Simulation summary

When monoclinic CaY6Mn5O18 in P2_1, #4 is calculated with r2SCAN+U, the density ρ is 5.40 g/cm^3 and the decomposition energy (negative if stable) is 41 meV atom⁻¹.
When a (10-11)-oriented surface of trigonal AgBe2AlO4 in P-3m1, #164 is calculated with r2SCAN+rVV10 (remark: may be polar), the E_surf is 1.78 J/m2.
When a (110)-oriented surface of cubic Be27S26 in F-43m, #216 is calculated with DFT (r2SCAN), the IP is 5.86 eV.
We ran DFT (r2SCAN) on orthorhombic ZrPdAu2 in Pmmn, #59 and found that its cell volume per atom is 17.5 Å³/atom.